Calculations on host-network oxygen near the interface of a-In2O3 covered by a-HfO2 (0.7 Å into the amorphous HfO2 from interface 2, total charge +1, reaction: O-H → H on another O, sought towards the channel's middle) with r2SCAN meta-GGA (remark: one path at one site in one model; not checked against measurements) yield a forward activation energy of 0.82 eV, a reverse barrier of 1.05 eV and a ΔE_rxn of -0.23 eV. Calculations on an As dangling bond (backed by one As, one Ga and one In) near the interface of Al2O3 on As-terminated In0.5Ga0.5As(001) (1.4 Å into the In0.5Ga0.5As from interface 2, the lower As-terminated (001) face of In0.5Ga0.5As against Al2O3, total charge 0, reaction: among the atoms of As• + HCl, a step that breaks As-H and forms As-H) with r2SCAN meta-GGA (remark: one path at one site in one model; a more direct path may be much lower; not checked against measurements) yield a forward activation energy of 1.49 eV and a reverse barrier of 1.61 eV. Calculations on a Si dangling bond (backed by three N) near the interface of SiO2 on Si3N4 (2.0 Å into the amorphous Si3N4 from interface 1, total charge 0, reaction: Si-H → bare Si + H on a nearby anion) with HSE06 hybrid DFT (remark: one path at one site in one model; not checked against measurements) yield a forward activation energy of 3.36 eV. Calculations on a Si dangling bond (backed by three Si, a centre of the Pb family) near the interface of N-containing SiO2 on Si(001) (1.0 Å into the Si from interface 1, total charge 0, reaction: Si• + H2 → Si-H + H) with RPBE (remark: one path at one site in one model; the released atom ends up bonded, not free; the same calculation in HSE06 missed its lab check) yield a forward activation energy of 0.25 eV, a reverse barrier of 0.20 eV and a ΔE_rxn of 0.05 eV. With HSE06 hybrid DFT, we obtain for a dangling bond on a Si atom back-bonded to three Si, near the interface between SiO2 and Si-strained Si0.75Ge0.25(001) (0.8 Å into the Si0.75Ge0.25 from interface 2, total charge 0, reaction: Si-H + HF → Si-F + H2) (remark: one path at one site in one model; not checked against measurements) a forward activation energy of 1.51 eV, a reverse barrier of 1.78 eV and a ΔE_rxn of -0.27 eV. With r2SCAN meta-GGA, we obtain for oxygen vacancy near the a-ZrO2/a-SiO2 interface (1.2 Å into the amorphous ZrO2 from interface 1, total charge +2, reaction: H in the O vacancy + H on a nearby anion → the vacancy + H2) (remark: one path at one site in one model; an end point may not be fully relaxed; not checked against measurements) a forward activation energy of 0.48 eV, a reverse barrier of 1.15 eV and a ΔE_rxn of -0.67 eV. Calculations on an O vacancy near the interface of amorphous SiO2 on amorphous InGaZnO4 (3.1 Å into the amorphous InGaZnO4 from interface 2, total charge 0, reaction: the O vacancy + H2 → 2 H on its cations) with RPBE (remark: one path at one site in one model; an end point may not be fully relaxed; more than one step, with one saddle converged; the path dips below its start; the reactants have a lower arrangement; not checked against measurements) yield a forward activation energy of 0.14 eV. With RPBE, we obtain for regular Al–O bond near the interface between amorphous InGaZnO4 and amorphous Al2O3 on top of it (0.3 Å into the amorphous InGaZnO4 from interface 1, total charge 0, reaction: among the atoms of Al-O + HF, a step that breaks In-O, In-O, In-O, In-O, In-O, O-Al and O-H and forms In-F, In-O, In-O, In-O, In-O, O-Al and O-H) (remark: one path at one site in one model; a more direct path may be much lower; may include a change elsewhere in the stack; not checked against measurements) a forward activation energy of 1.64 eV and a reverse barrier of 1.39 eV. With r2SCAN+rVV10, we obtain for a regular C-C bond near the interface of SiO2 on the polar faces of 4H-SiC (model 4) (1.1 Å into the 4H-SiC from interface 1, the Si face, (0001), of 4H-SiC against SiO2, total charge 0, reaction: C-C + H2O → C-OH + H-C) (remark: one path at one site in one model; not checked against measurements) a forward activation energy of 3.36 eV, a reverse barrier of 1.68 eV and a ΔE_rxn of 1.68 eV. Calculations on an N dangling bond (backed by three Ga) near the interface of Al2O3 on GaN(0001) (1.0 Å into the GaN from interface 2, the N face, (000-1), of GaN against Al2O3, total charge 0, reaction: N• + H2 → N-H + H) with RPBE (remark: one path at one site in one model; the start is hardly a minimum; no saddle lies above both ends; not checked against measurements) yield a forward activation energy of 0.00 eV. With r2SCAN+rVV10, we obtain for an O dangling bond (backed by three Hf) near the interface of amorphous HfO2 on monolayer MoS2 (1.8 Å into the amorphous HfO2 from interface 1, total charge 0, reaction: O-H + H′2 → O-H′ + HH′) (remark: one path at one site in one model; not checked against measurements) a forward activation energy of 0.93 eV, a reverse barrier of 0.86 eV and a ΔE_rxn of 0.06 eV. With HISS, we obtain for oxygen vacancy near the a-HfO2/a-InGa3Zn2O8 interface (5.8 Å into the amorphous HfO2 from interface 1, total charge +1, reaction: H in the O vacancy → the vacancy + H on a nearby anion) (remark: one path at one site in one model; may include a change elsewhere in the stack; not checked against measurements) a forward activation energy of 2.83 eV. With r2SCAN meta-GGA, we obtain for a Ga dangling bond (backed by three N) near the interface of SiO2 on the polar faces of GaN (0.7 Å into the GaN from interface 1, the Ga face, (0001), of GaN against SiO2, total charge 0, reaction: Ga-H + H′2 → Ga-H′ + HH′) (remark: one path at one site in one model; an end point may not be fully relaxed; more than one step, with one saddle converged; not checked against measurements) a forward activation energy of 0.69 eV. Calculations on a dangling bond of Ge3≡Ge• type near the Ge(001)/GeO2 interface (0.9 Å into the Ge from interface 1, total charge +1, reaction: Ge-H + H on an anion → bare Ge + H2) with HISS (remark: one path at one site in one model; a doubtful saddle; no saddle lies above both ends; not checked against measurements) yield a forward activation energy of 1.45 eV and a reverse barrier of 0.00 eV. With r2SCAN meta-GGA, we obtain for oxygen vacancy near the a-HfO2/a-InGaZn4O7 interface (2.0 Å into the amorphous InGaZn4O7 from interface 2, total charge +2, reaction: H in the O vacancy + H on a nearby anion → the vacancy + H2) (remark: one path at one site in one model; the H2 is bound to the site; not checked against measurements) a forward activation energy of 1.69 eV, a reverse barrier of 0.72 eV and a ΔE_rxn of 0.97 eV. With HSE06 hybrid DFT, we obtain for oxygen vacancy near the a-Al2O3/a-In3GaZn2O8 interface (1.3 Å into the amorphous In3GaZn2O8 from interface 1, total charge +2, reaction: H in the O vacancy + H on a nearby anion → the vacancy + H2) (remark: one path at one site in one model; not checked against measurements) a forward activation energy of 1.19 eV, a reverse barrier of 0.59 eV and a ΔE_rxn of 0.61 eV.